Relaxed structures from a DFT study of Er on Zn's site in MgZn3Se4 (P-43m)

They can include metastable forms and reference structures, such as a clean host or a free molecule. Learned potentials proposed many of the starting structures, and made any amorphous part.

A periodic cell (ErMg6Se24Zn17, charge +1), relaxed in r2SCAN with forces of up to 0.12 eV/Å left:
48
Lattice="-5.7376 -5.7376 5.7376 -5.7376 5.7376 5.7376 -5.7376 0 -11.4751" pbc="T T T"
Se -7.335 1.341 -7.087
Zn -8.549 -2.843 -5.787
Mg -5.716 -0.045 -5.67
Zn -8.682 2.89 -5.671
Se -9.893 -4.392 -4.374
Se -7.218 -1.484 -4.236
Se -10.032 1.472 -4.24
Er -11.479 -2.853 -2.85
Zn -2.885 -0.014 -2.857
Zn -8.532 0.082 -2.883
Zn -11.483 2.892 -2.863
Zn -5.729 -2.861 -2.832
Se -7.214 -4.262 -1.461
Se -12.929 1.47 -1.486
Se -7.181 1.514 -1.453
Se -10.013 4.274 -1.459
Se -4.287 -1.447 -1.444
Se -9.875 -1.337 -1.335
Mg -5.752 0.015 0.013
Zn -8.605 2.885 0.01
Zn -8.537 -2.892 0.084
Mg -11.483 0.078 0.063
Se -10.002 -4.266 1.48
Se -12.916 -1.483 1.452
Se -1.482 -1.464 1.476
Se -7.196 -1.439 1.512
Se -10 1.513 1.498
Se -4.282 1.477 1.479
Se -7.216 4.289 1.471
Zn -2.954 -0.067 2.843
Zn -11.459 -2.864 2.866
Zn -5.771 -2.869 2.895
Zn -14.278 -0.068 2.908
Zn -8.621 0.02 2.881
Zn -5.766 2.876 2.853
Se -7.233 -4.27 4.276
Se -4.309 -1.485 4.304
Se -10.04 -1.435 4.256
Se -7.237 1.515 4.259
Se -4.275 4.255 4.251
Zn -8.691 -2.892 5.675
Mg -5.746 0.082 5.688
Zn -8.631 2.884 5.748
Mg -5.776 5.691 5.688
Mg -11.489 0.014 5.753
Se -7.35 -1.336 7.09
Se -10.048 1.508 7.213
Zn -8.691 0.075 8.634

A periodic cell (ErMg6Se24Zn17, charge -1), relaxed in r2SCAN:
48
Lattice="-5.7376 -5.7376 5.7376 -5.7376 5.7376 5.7376 -5.7376 0 -11.4751" pbc="T T T"
Se -7.335 1.187 -7.111
Zn -8.621 -2.796 -5.736
Mg -5.743 -0.095 -5.645
Se -9.971 -4.306 -4.296
Se -9.958 1.554 -4.297
Se -7.251 -1.479 -4.175
Zn -2.904 -0.036 -2.858
Zn -8.622 0.14 -2.906
Zn -11.439 2.867 -2.941
Zn -5.751 2.871 -2.84
Er -11.647 -2.703 -2.73
Zn -13.764 -0.519 -2.328
Se -4.316 -1.469 -1.46
Se -12.928 1.633 -1.451
Se -10.03 4.276 -1.454
Se -7.208 -4.27 -1.404
Se -7.199 1.494 -1.428
Se -9.804 -1.332 -1.304
Zn -13.708 -2.239 -0.612
Mg -11.624 -0.038 -0.05
Mg -5.772 -0.013 0.018
Mg -0.05 0.006 -0.006
Zn -8.676 2.844 0.005
Zn -8.533 -2.884 0.108
Se -1.512 -1.481 1.432
Se -7.28 4.28 1.423
Se -10.036 -4.267 1.485
Se -7.205 -1.447 1.546
Se -10.086 1.447 1.453
Se -4.304 1.469 1.475
Se -12.953 -1.444 1.598
Zn -5.726 -2.932 2.842
Zn -2.977 -0.141 2.819
Zn -5.841 2.881 2.828
Zn -14.348 0.007 2.945
Zn -8.673 0.02 2.874
Zn -11.495 2.839 2.896
Se -7.292 1.509 4.232
Se -4.475 4.265 4.238
Se -7.262 -4.282 4.252
Se -4.367 -1.48 4.297
Se -10.076 -1.438 4.271
Zn -8.716 -2.913 5.647
Mg -5.689 0.192 5.689
Mg -11.446 0.052 5.835
Zn -8.719 2.825 5.78
Se -7.303 -1.346 6.901
Se -9.967 1.436 7.298

A periodic cell (ErMg6Se24Zn17, charge -3), relaxed in r2SCAN:
48
Lattice="-5.7376 -5.7376 5.7376 -5.7376 5.7376 5.7376 -5.7376 0 -11.4751" pbc="T T T"
Mg -5.84 0.12 -11.247
Zn -7.743 0.734 -9.443
Se -7.572 1.413 -6.93
Mg -5.618 0.12 -5.971
Zn -8.535 -2.708 -5.948
Zn -8.672 3.027 -5.543
Se -9.636 -4.309 -4.552
Se -7.079 -1.416 -4.362
Se -10.009 1.367 -4.267
Se -4.251 1.428 -4.215
Er -11.472 -3.221 -2.866
Zn -8.502 -0.017 -2.939
Zn -2.853 -0.049 -2.876
Zn -11.47 2.698 -2.877
Zn -9.456 -5.005 -2.049
Se -7.113 -4.239 -1.456
Se -4.215 -1.535 -1.454
Se -12.93 1.372 -1.482
Se -7.111 1.382 -1.477
Se -9.921 -1.34 -1.406
Se -10.014 3.996 -1.43
Zn -8.637 -2.947 -0.032
Mg -5.692 -0.079 0.022
Zn -8.606 2.686 -0.02
Mg -11.545 -0.067 0.092
Se -4.345 1.508 1.431
Se -7.242 4.2 1.436
Se -7.205 -1.524 1.458
Se -10.007 1.391 1.514
Se -12.975 -1.427 1.625
Zn -11.49 -2.874 2.809
Zn -11.462 2.89 2.826
Zn -5.708 -2.878 2.906
Zn -8.6 -0.089 2.857
Zn -5.736 2.89 2.898
Se -4.226 -1.428 4.092
Se -7.203 -4.305 4.209
Se -7.185 1.381 4.201
Se -9.999 -1.518 4.259
Se -4.38 4.324 4.347
Mg -5.652 -0.073 5.634
Zn -8.565 -2.93 5.742
Mg -11.507 -0.078 5.702
Zn -8.585 2.68 5.727
Se -7.275 -1.343 7.134
Se -10.082 1.384 7.192
Se -7.191 3.991 7.151
Zn -8.694 -0.012 8.658

A periodic cell (ErMg6Se24Zn17, charge -2, atomic moments summing to 0.6 μB), relaxed in r2SCAN:
48
Lattice="-5.7376 -5.7376 5.7376 -5.7376 5.7376 5.7376 -5.7376 0 -11.4751" pbc="T T T"
Se -7.418 1.129 -7.163
Zn -8.662 -2.756 -5.699
Mg -5.789 -0.059 -5.692
Se -10.009 -4.276 -4.274
Se -9.967 1.545 -4.3
Se -7.24 -1.455 -4.174
Zn -2.914 -0.048 -2.918
Zn -8.619 0.143 -2.898
Zn -11.45 2.844 -2.931
Er -11.7 -2.651 -2.659
Zn -13.598 -0.506 -2.292
Se -4.311 -1.484 -1.496
Se -7.193 -4.26 -1.386
Se -7.187 1.507 -1.44
Se -12.949 1.704 -1.395
Se -10.046 4.28 -1.444
Se -9.755 -1.326 -1.303
Zn -13.622 -2.263 -0.549
Mg -11.654 -0.098 -0.127
Mg -5.775 -0.029 -0.013
Zn -8.678 2.834 -0.006
Zn -8.52 -2.86 0.109
Se -10.098 1.422 1.419
Se -4.297 1.437 1.428
Se -7.257 4.251 1.408
Se -10.055 -4.256 1.456
Se -7.179 -1.448 1.553
Se -12.971 -1.372 1.659
Zn -5.721 -2.967 2.834
Zn -2.981 -0.204 2.771
Zn -8.664 0.028 2.849
Zn -5.766 2.881 2.826
Zn -11.503 -2.839 2.879
Zn -11.5 2.823 2.865
Zn -14.387 0.058 2.98
Se -7.252 -4.344 4.207
Se -10.057 -1.447 4.239
Se -7.259 1.502 4.199
Se -4.386 4.272 4.219
Se -4.401 -1.489 4.283
Zn -8.682 -2.946 5.593
Mg -5.723 0.149 5.721
Zn -8.693 2.805 5.733
Mg -5.742 5.723 5.711
Mg -11.425 0.029 5.814
Se -7.357 -1.389 6.865
Se -7.224 4.22 7.12
Se -9.954 1.437 7.262

A periodic cell (ErMg6Se24Zn17, atomic moments summing to 0.6 μB), relaxed in r2SCAN with forces of up to 0.11 eV/Å left:
48
Lattice="-5.7376 -5.7376 5.7376 -5.7376 5.7376 5.7376 -5.7376 0 -11.4751" pbc="T T T"
Mg -5.734 -0.002 -11.447
Se -7.371 1.089 -7.098
Zn -8.27 3.147 -5.981
Mg -11.39 0.127 -5.767
Zn -8.6 -2.87 -5.725
Mg -5.707 -0.122 -5.639
Se -9.894 1.602 -4.358
Se -10.021 -4.257 -4.22
Se -7.231 -1.513 -4.2
Zn -2.891 -0.008 -2.876
Zn -8.557 0.134 -2.942
Zn -11.434 2.821 -2.904
Er -11.75 -2.698 -2.596
Se -4.283 -1.461 -1.471
Se -12.952 1.488 -1.482
Se -7.208 -4.253 -1.41
Se -9.805 -1.303 -1.357
Se -7.173 1.495 -1.443
Se -10.018 4.234 -1.449
Mg -11.547 -0.04 0.004
Mg -5.741 -0.004 0.012
Zn -8.621 2.849 0.013
Zn -8.538 -2.858 0.08
Se -10.024 -4.249 1.467
Se -7.193 -1.439 1.529
Se -10.044 1.466 1.467
Se -4.263 1.458 1.487
Se -7.233 4.274 1.46
Se -12.936 -1.396 1.618
Zn -2.977 -0.205 2.798
Zn -5.766 2.882 2.849
Zn -11.468 -2.854 2.901
Zn -5.795 -2.91 2.89
Zn -8.637 0.026 2.87
Zn -11.477 2.846 2.902
Zn -14.372 0.025 2.969
Se -7.214 1.488 4.237
Se -7.24 -4.304 4.289
Se -4.349 -1.546 4.301
Se -10.021 -1.446 4.269
Zn -8.672 -2.897 5.682
Zn -8.614 2.861 5.703
Mg -11.482 -0.004 5.761
Se -7.336 -1.291 7.022
Se -10.046 1.517 7.191
Se -7.199 4.21 7.174
Zn -8.67 0.068 8.615
Se -10.052 -1.429 9.961

A periodic cell (ErMg6Se24Zn17, charge -1), relaxed in r2SCAN:
48
Lattice="-5.7376 -5.7376 5.7376 -5.7376 5.7376 5.7376 -5.7376 0 -11.4751" pbc="T T T"
Se -7.54 1.352 -7.145
Zn -8.539 -2.73 -5.783
Mg -5.633 0.241 -5.825
Zn -8.703 2.963 -5.732
Se -9.833 -4.367 -4.436
Se -7.153 -1.328 -4.332
Se -10.073 1.569 -4.297
Se -4.25 1.431 -4.032
Zn -8.516 0.22 -2.965
Zn -5.783 -2.769 -2.863
Zn -11.497 2.918 -2.845
Er -11.338 -2.968 -2.668
Zn -2.906 -0.007 -2.686
Se -7.177 -4.254 -1.512
Se -9.856 -1.092 -1.455
Se -12.961 1.532 -1.474
Se -10.004 4.276 -1.479
Se -4.345 -1.455 -1.355
Se -7.182 1.588 -1.44
Zn -9.489 -3.655 -0.709
Mg -0.057 0 0.011
Mg -11.449 0.134 0.029
Zn -8.642 2.902 0.028
Mg -5.912 -0.026 0.071
Se -12.876 -1.493 1.394
Se -4.393 1.503 1.445
Se -7.367 -1.492 1.472
Se -1.54 -1.431 1.509
Se -10.019 1.564 1.54
Se -7.273 4.335 1.528
Zn -3.098 -0.044 2.822
Zn -11.42 -2.815 2.915
Zn -5.92 -2.764 2.878
Zn -14.239 -0.061 2.875
Zn -8.582 0.02 2.868
Zn -5.811 2.904 2.868
Se -4.396 -1.466 4.318
Se -10.053 -1.353 4.323
Se -7.261 1.541 4.306
Se -7.252 -4.212 4.387
Zn -8.719 -2.802 5.759
Mg -11.546 0.077 5.798
Mg -5.814 0.069 5.762
Zn -8.684 2.872 5.8
Se -7.319 -1.375 7.226
Se -10.108 1.547 7.289
Zn -8.69 0.104 8.637
Se -10.075 -1.415 9.984

A periodic cell (ErMg6Se24Zn17, charge -1), relaxed in r2SCAN:
48
Lattice="-5.7376 -5.7376 5.7376 -5.7376 5.7376 5.7376 -5.7376 0 -11.4751" pbc="T T T"
Se -7.226 -1.412 -9.972
Se -9.983 -1.476 -7.204
Se -7.269 1.472 -7.171
Zn -8.502 -2.828 -5.757
Zn -8.58 3.039 -5.75
Mg -5.75 0.05 -5.689
Mg -11.342 -0.041 -5.541
Se -9.835 -4.45 -4.393
Se -7.114 -1.496 -4.254
Se -9.976 1.738 -4.32
Se -4.271 1.436 -4.16
Zn -9.445 -0.699 -3.694
Er -11.324 -2.646 -3.019
Zn -11.427 2.969 -2.862
Zn -5.708 -2.865 -2.804
Zn -2.88 -0.04 -2.803
Zn -5.821 2.81 -2.788
Se -7.31 1.442 -1.514
Se -12.871 1.469 -1.521
Se -7.197 -4.254 -1.399
Se -4.273 -1.459 -1.385
Se -9.99 4.332 -1.396
Se -9.87 -1.431 -1.134
Mg -5.855 0.048 -0.044
Zn -8.522 2.862 -0.012
Mg -11.41 0.108 0.081
Zn -8.552 -2.924 0.2
Se -12.856 -1.42 1.482
Se -4.341 1.446 1.461
Se -9.937 1.539 1.55
Se -7.197 4.285 1.521
Se -7.18 -1.43 1.564
Zn -5.748 -2.831 2.929
Zn -14.252 -0.068 2.942
Zn -8.579 0.043 2.944
Zn -2.93 0.021 2.869
Zn -5.761 2.842 2.893
Se -10.076 -1.437 4.229
Se -7.226 -4.255 4.311
Se -7.14 1.45 4.366
Zn -8.783 -2.906 5.663
Mg -5.751 5.688 5.71
Mg -11.469 -0.001 5.782
Zn -8.567 2.881 5.763
Se -7.503 -1.358 7.043
Se -10.052 1.55 7.212
Zn -8.675 0.114 8.604
Se -10.014 -1.423 9.936

A periodic cell (ErMg6Se24Zn17, charge -1), relaxed in r2SCAN with forces of up to 0.14 eV/Å left:
48
Lattice="-5.7376 -5.7376 5.7376 -5.7376 5.7376 5.7376 -5.7376 0 -11.4751" pbc="T T T"
Se -7.482 1.32 -7.119
Zn -8.487 -2.797 -5.876
Mg -5.592 0.067 -5.917
Zn -8.629 2.918 -5.657
Se -9.843 -4.287 -4.54
Se -7.102 -1.431 -4.358
Se -10.024 1.413 -4.296
Se -12.904 4.245 -4.291
Zn -8.462 0.062 -2.967
Zn -2.838 -0.049 -2.882
Zn -11.439 2.806 -2.873
Er -11.311 -3.026 -2.666
Zn -9.433 -4.977 -2.006
Se -4.219 -1.495 -1.467
Se -12.912 1.413 -1.526
Se -7.099 1.455 -1.502
Se -9.957 4.06 -1.455
Se -9.824 -1.214 -1.346
Zn -8.617 -2.97 -0.042
Mg -5.742 -0.071 -0.028
Zn -8.57 2.742 -0.013
Mg -11.526 0.018 0.107
Se -4.288 1.45 1.394
Se -7.19 4.229 1.436
Se -9.973 -4.305 1.527
Se -12.978 -1.472 1.479
Se -7.203 -1.507 1.467
Se -9.968 1.442 1.517
Zn -5.755 -2.917 2.832
Zn -11.483 -2.836 2.763
Zn -2.95 -0.076 2.758
Zn -5.728 2.843 2.832
Zn -11.437 2.894 2.83
Zn -8.572 -0.039 2.873
Se -7.196 -4.31 4.248
Se -10.005 -1.485 4.227
Se -4.296 -1.509 4.192
Se -4.272 4.234 4.224
Se -7.175 1.449 4.253
Se -12.82 1.497 4.263
Zn -8.631 -2.896 5.651
Mg -11.462 -0.032 5.709
Mg -5.727 -0.044 5.695
Zn -8.574 2.831 5.725
Se -7.257 -1.481 7.135
Se -9.999 1.446 7.182
Zn -8.625 -0.014 8.586
Mg -11.44 -0.023 11.43

A periodic cell (ErMg6Se24Zn17, atomic moments summing to 0.5 μB), relaxed in r2SCAN with forces of up to 0.20 eV/Å left:
48
Lattice="-5.7376 -5.7376 5.7376 -5.7376 5.7376 5.7376 -5.7376 0 -11.4751" pbc="T T T"
Se -7.23 1.502 -7.254
Mg -5.779 0.023 -5.755
Zn -8.644 2.893 -5.761
Zn -8.665 -2.775 -5.697
Mg -11.408 -0.105 -5.608
Se -9.848 -4.518 -4.39
Se -10.019 1.543 -4.26
Se -7.189 -1.454 -4.241
Er -11.2 -2.598 -3.077
Zn -8.646 0.023 -2.923
Zn -5.733 2.85 -2.886
Zn -5.726 -2.841 -2.831
Zn -2.876 -0.021 -2.845
Zn -11.498 2.887 -2.85
Se -7.214 -4.273 -1.462
Se -12.98 1.509 -1.452
Se -7.216 1.485 -1.49
Se -4.267 -1.462 -1.429
Se -10.021 4.261 -1.43
Se -9.837 -1.302 -1.193
Mg -5.787 -0.007 -0.01
Zn -8.603 2.86 0.013
Zn -8.524 -2.926 0.123
Mg -11.518 0.114 0.084
Se -12.907 -1.51 1.439
Se -4.325 1.457 1.449
Se -10.01 -4.305 1.481
Se -1.491 -1.47 1.484
Se -7.203 -1.444 1.533
Se -9.992 1.514 1.531
Se -7.218 4.261 1.488
Zn -2.907 0.01 2.833
Zn -5.759 -2.843 2.902
Zn -14.265 -0.136 2.923
Zn -8.6 0.032 2.921
Zn -5.781 2.823 2.877
Se -4.272 -1.45 4.236
Se -10.066 -1.442 4.226
Se -4.312 4.249 4.235
Se -7.236 -4.253 4.29
Se -7.165 1.429 4.347
Zn -8.747 -2.885 5.674
Zn -8.599 2.853 5.749
Mg -5.796 5.667 5.693
Mg -11.491 -0.006 5.759
Se -7.497 -1.349 7.108
Se -10.071 1.518 7.207
Zn -8.726 0.092 8.656

A periodic cell (ErMg12Se48Zn35, charge +1), relaxed in r2SCAN with forces of up to 0.14 eV/Å left:
96
Lattice="5.7376 11.4751 5.7376 5.7376 5.7376 -11.4751 -5.7376 11.4751 -5.7376" pbc="T T T"
Se 1.464 15.748 -12.949
Zn 2.87 14.351 -11.478
Mg 0.019 17.144 -11.4
Zn 2.949 20.048 -11.398
Se 4.153 10.126 -10.125
Se 1.45 12.966 -10.025
Se -1.493 15.718 -9.976
Se 4.271 15.742 -10.015
Se 1.474 18.678 -10
Se 4.297 21.495 -9.982
Er 5.754 8.595 -8.593
Zn 2.797 11.546 -8.577
Zn 0.009 14.348 -8.603
Zn 5.735 14.351 -8.612
Zn 2.881 17.198 -8.606
Zn 0.005 20.076 -8.593
Zn 5.737 20.061 -8.607
Zn 2.877 22.953 -8.593
Zn 5.733 25.807 -8.609
Se 1.471 9.997 -7.211
Se -1.436 12.922 -7.235
Se 4.273 12.944 -7.208
Se 1.477 15.738 -7.211
Se 7.206 15.743 -7.212
Se 4.274 18.67 -7.212
Se 1.476 21.477 -7.211
Se 7.188 21.488 -7.231
Se 4.272 24.427 -7.198
Se 4.145 7.082 -7.08
Se 7.34 10.133 -7.086
Zn -2.781 14.371 -5.818
Zn 8.536 20.047 -5.811
Zn 2.874 20.07 -5.752
Zn 2.799 8.634 -5.66
Mg 0.016 11.476 -5.738
Mg 5.724 11.541 -5.668
Zn 2.866 14.344 -5.735
Zn 8.6 14.35 -5.746
Mg 0.016 17.21 -5.748
Mg 5.73 17.198 -5.742
Mg 5.732 22.947 -5.742
Se -4.127 12.816 -4.395
Se -1.435 9.98 -4.291
Se 4.273 10.002 -4.263
Se 1.476 12.94 -4.271
Se -1.455 15.742 -4.271
Se 4.268 15.735 -4.269
Se 10.009 15.749 -4.268
Se 1.479 18.672 -4.285
Se 7.202 18.676 -4.271
Se 4.275 21.469 -4.283
Se 1.446 7.191 -4.241
Se 7.225 12.974 -4.239
Zn 2.868 5.735 -2.857
Zn 0.006 8.609 -2.861
Zn 2.86 11.468 -2.862
Zn 0.022 14.341 -2.87
Zn 5.711 14.336 -2.854
Zn 8.527 17.132 -2.891
Zn 2.865 17.204 -2.878
Zn -2.78 17.293 -2.899
Zn 0.022 20.077 -2.898
Zn 5.723 20.076 -2.872
Zn 2.879 22.94 -2.894
Zn -2.78 11.393 -2.835
Se 1.467 4.26 -1.467
Se -1.489 7.226 -1.491
Se 4.272 7.199 -1.467
Se 1.472 9.999 -1.469
Se -1.453 12.941 -1.465
Se 4.261 12.927 -1.466
Se 1.476 15.739 -1.473
Se -1.428 18.713 -1.457
Se 4.272 18.669 -1.479
Se 1.502 21.456 -1.503
Se 7.173 15.718 -1.446
Mg 0.025 5.806 -0.065
Mg -0.009 22.879 -0.074
Zn 2.881 8.609 -0.008
Mg 0.019 11.466 0.006
Mg 5.74 11.465 -0.007
Zn 2.867 14.333 -0.007
Zn 8.596 14.328 0.008
Mg 0.021 17.21 -0.001
Mg 5.722 17.21 0.008
Zn 2.879 20.064 -0.011
Se 1.476 7.211 1.468
Se 4.277 9.999 1.464
Se 1.474 12.941 1.47
Se 7.2 12.932 1.471
Se 4.266 15.73 1.468
Se 1.474 18.688 1.466
Zn 2.87 11.46 2.853
Zn 5.737 14.337 2.857
Zn 2.87 17.205 2.851
Se 4.268 12.936 4.263

A periodic cell (ErMg6Se24Zn17, charge +1), relaxed in HSE06 with forces of up to 0.18 eV/Å left:
48
Lattice="-5.7376 -5.7376 5.7376 -5.7376 5.7376 5.7376 -5.7376 0 -11.4751" pbc="T T T"
Se -7.338 1.331 -7.071
Zn -8.547 -2.84 -5.787
Mg -5.716 -0.058 -5.666
Zn -8.684 2.896 -5.671
Se -9.897 -4.401 -4.386
Se -7.22 -1.483 -4.232
Se -10.041 1.463 -4.238
Er -11.487 -2.847 -2.864
Zn -2.881 -0.01 -2.856
Zn -8.531 0.084 -2.878
Zn -11.485 2.894 -2.86
Zn -5.731 -2.859 -2.827
Se -7.211 -4.266 -1.453
Se -12.927 1.462 -1.482
Se -10.012 4.278 -1.462
Se -4.287 -1.444 -1.445
Se -7.177 1.513 -1.448
Se -9.877 -1.327 -1.322
Mg -5.751 0.011 0.011
Zn -8.605 2.888 0.011
Zn -8.534 -2.891 0.089
Mg -11.485 0.081 0.074
Se -12.921 -1.486 1.448
Se -10.007 -4.272 1.474
Se -1.48 -1.461 1.476
Se -7.193 -1.433 1.508
Se -10.001 1.514 1.499
Se -4.284 1.472 1.475
Se -7.214 4.294 1.467
Zn -2.956 -0.069 2.843
Zn -5.764 2.881 2.847
Zn -11.458 -2.861 2.865
Zn -5.774 -2.864 2.894
Zn -14.275 -0.066 2.908
Zn -8.618 0.021 2.881
Se -7.227 -4.271 4.286
Se -4.31 -1.486 4.308
Se -10.04 -1.434 4.255
Se -7.229 1.515 4.258
Se -4.271 4.256 4.251
Zn -8.694 -2.89 5.673
Mg -5.747 0.078 5.683
Zn -8.628 2.887 5.745
Mg -5.777 5.681 5.684
Mg -11.486 0.01 5.752
Se -7.342 -1.336 7.082
Se -10.054 1.512 7.207
Zn -8.692 0.078 8.627

A periodic cell (ErMg6Se24Zn17, net moment 1 μB), relaxed in HSE06 with forces of up to 0.20 eV/Å left:
48
Lattice="-5.7376 -5.7376 5.7376 -5.7376 5.7376 5.7376 -5.7376 0 -11.4751" pbc="T T T"
Mg -5.733 -0.002 -11.444
Se -7.374 1.081 -7.081
Zn -8.272 3.15 -5.986
Mg -11.387 0.137 -5.769
Zn -8.598 -2.884 -5.724
Mg -5.705 -0.126 -5.634
Se -9.898 1.598 -4.364
Se -10.027 -4.264 -4.221
Se -7.231 -1.513 -4.207
Zn -2.896 -0.012 -2.873
Zn -8.552 0.144 -2.949
Zn -11.431 2.824 -2.909
Er -11.733 -2.715 -2.601
Se -4.294 -1.462 -1.463
Se -12.933 1.484 -1.477
Se -7.21 -4.259 -1.406
Se -7.164 1.49 -1.439
Se -10.025 4.236 -1.442
Se -9.796 -1.28 -1.344
Mg -11.554 -0.042 0.009
Mg -5.74 -0.004 0.013
Zn -8.621 2.844 0.011
Zn -8.541 -2.857 0.084
Se -10.028 -4.255 1.466
Se -7.185 -1.436 1.522
Se -10.051 1.459 1.458
Se -4.27 1.456 1.481
Se -7.232 4.275 1.456
Se -12.936 -1.398 1.612
Zn -2.982 -0.2 2.8
Zn -5.764 2.882 2.85
Zn -11.466 -2.851 2.901
Zn -5.789 -2.902 2.896
Zn -8.635 0.027 2.862
Zn -11.479 2.839 2.9
Zn -14.379 0.022 2.966
Se -7.212 1.481 4.24
Se -7.231 -4.311 4.288
Se -4.347 -1.536 4.32
Se -10.02 -1.438 4.273
Zn -8.671 -2.901 5.678
Zn -8.615 2.861 5.704
Mg -11.486 -0.007 5.758
Se -7.344 -1.273 7.002
Se -10.056 1.512 7.183
Se -7.198 4.219 7.17
Zn -8.671 0.078 8.619
Se -10.056 -1.425 9.966

A periodic cell (ErMg6Se24Zn17, charge -1), relaxed in HSE06 with forces of up to 0.17 eV/Å left:
48
Lattice="-5.7376 -5.7376 5.7376 -5.7376 5.7376 5.7376 -5.7376 0 -11.4751" pbc="T T T"
Se -7.341 1.178 -7.093
Mg -11.421 0.202 -5.781
Zn -8.631 -2.79 -5.736
Mg -5.739 -0.102 -5.645
Se -9.973 -4.315 -4.304
Se -9.939 1.568 -4.321
Se -7.253 -1.471 -4.179
Zn -11.439 2.856 -2.951
Zn -2.899 -0.029 -2.861
Zn -8.629 0.143 -2.908
Zn -5.752 2.87 -2.834
Er -11.637 -2.704 -2.733
Zn -13.771 -0.51 -2.333
Se -4.316 -1.462 -1.458
Se -10.045 4.269 -1.459
Se -7.201 -4.279 -1.407
Se -7.2 1.487 -1.426
Se -12.932 1.635 -1.446
Se -9.799 -1.326 -1.286
Zn -13.724 -2.25 -0.599
Mg -11.629 -0.039 -0.05
Mg -5.774 -0.015 0.019
Mg -0.055 0.009 -0.005
Zn -8.672 2.852 0.002
Zn -8.524 -2.89 0.113
Se -10.089 1.442 1.439
Se -7.267 4.287 1.42
Se -10.041 -4.27 1.482
Se -7.197 -1.443 1.549
Se -4.308 1.46 1.474
Se -12.958 -1.446 1.6
Zn -5.713 -2.943 2.83
Zn -2.978 -0.144 2.821
Zn -5.836 2.877 2.831
Zn -14.357 0.005 2.949
Zn -8.674 0.021 2.872
Zn -11.493 2.841 2.891
Se -7.29 1.503 4.243
Se -4.476 4.275 4.244
Se -7.253 -4.276 4.251
Se -4.386 -1.473 4.303
Se -10.084 -1.426 4.278
Zn -8.722 -2.912 5.644
Mg -11.44 0.06 5.839
Zn -8.72 2.823 5.785
Se -7.317 -1.325 6.886
Se -7.241 4.256 7.165
Se -9.944 1.407 7.303

A periodic cell (ErMg6Se24Zn17, charge -3), relaxed in HSE06:
48
Lattice="-5.7376 -5.7376 5.7376 -5.7376 5.7376 5.7376 -5.7376 0 -11.4751" pbc="T T T"
Mg -5.841 0.135 -11.231
Zn -7.783 0.699 -9.423
Se -7.585 1.41 -6.935
Mg -5.618 0.134 -5.988
Zn -8.53 -2.699 -5.948
Zn -8.67 3.038 -5.544
Se -9.617 -4.318 -4.549
Se -7.073 -1.401 -4.377
Se -10.003 1.364 -4.278
Se -4.255 1.426 -4.225
Er -11.473 -3.228 -2.87
Zn -5.736 -2.843 -2.92
Zn -2.859 -0.051 -2.874
Zn -8.499 -0.016 -2.939
Zn -11.469 2.685 -2.878
Zn -9.419 -5.037 -2.066
Se -4.223 -1.539 -1.453
Se -12.934 1.367 -1.473
Se -7.104 1.385 -1.48
Se -7.103 -4.24 -1.449
Se -9.929 -1.34 -1.413
Se -10.018 3.987 -1.422
Zn -8.641 -2.941 -0.038
Mg -5.695 -0.084 0.018
Zn -8.601 2.676 -0.01
Mg -11.55 -0.069 0.095
Se -4.356 1.502 1.425
Se -7.238 4.199 1.437
Se -7.201 -1.524 1.453
Se -10.017 1.385 1.52
Se -12.992 -1.398 1.64
Zn -11.492 -2.863 2.803
Zn -5.705 -2.862 2.915
Zn -8.596 -0.09 2.856
Zn -5.722 2.895 2.902
Se -4.207 -1.399 4.081
Se -7.199 -4.31 4.214
Se -7.178 1.381 4.2
Se -9.998 -1.518 4.262
Se -4.388 4.338 4.361
Mg -5.647 -0.073 5.628
Zn -8.562 -2.933 5.748
Mg -11.503 -0.083 5.704
Zn -8.595 2.674 5.725
Se -7.268 -1.343 7.134
Se -7.186 3.985 7.145
Se -10.093 1.386 7.199
Zn -8.698 -0.015 8.66

A periodic cell (ErMg6Se24Zn17, charge -2, net moment 1 μB), relaxed in HSE06 with forces of up to 0.22 eV/Å left:
48
Lattice="-5.7376 -5.7376 5.7376 -5.7376 5.7376 5.7376 -5.7376 0 -11.4751" pbc="T T T"
Se -7.419 1.127 -7.151
Zn -8.678 -2.756 -5.693
Mg -5.789 -0.061 -5.692
Mg -11.456 0.153 -5.747
Se -10.021 -4.279 -4.274
Se -9.957 1.553 -4.316
Se -7.241 -1.452 -4.177
Zn -2.906 -0.047 -2.922
Zn -8.626 0.146 -2.898
Zn -11.447 2.844 -2.936
Er -11.677 -2.67 -2.669
Zn -13.606 -0.493 -2.3
Se -4.315 -1.472 -1.495
Se -7.189 -4.268 -1.39
Se -7.184 1.51 -1.439
Se -12.946 1.709 -1.386
Se -10.054 4.28 -1.441
Se -9.753 -1.323 -1.292
Zn -13.639 -2.273 -0.537
Mg -11.66 -0.109 -0.13
Mg -5.78 -0.03 -0.013
Zn -8.678 2.842 -0.003
Zn -8.515 -2.865 0.111
Se -10.053 -4.266 1.449
Se -10.108 1.411 1.402
Se -4.309 1.431 1.426
Se -7.24 4.259 1.4
Se -7.174 -1.444 1.557
Se -12.975 -1.374 1.663
Zn -5.706 -2.972 2.822
Zn -2.98 -0.199 2.771
Zn -8.668 0.032 2.846
Zn -5.764 2.882 2.832
Zn -11.493 -2.84 2.875
Zn -11.496 2.82 2.861
Zn -14.4 0.062 2.978
Se -7.239 -4.342 4.203
Se -7.256 1.495 4.212
Se -4.39 4.285 4.225
Se -4.412 -1.479 4.284
Se -10.057 -1.44 4.25
Zn -8.685 -2.954 5.595
Zn -8.702 2.804 5.736
Mg -5.742 5.728 5.716
Mg -11.419 0.037 5.815
Se -7.366 -1.376 6.855
Se -7.222 4.219 7.114
Se -9.935 1.408 7.267
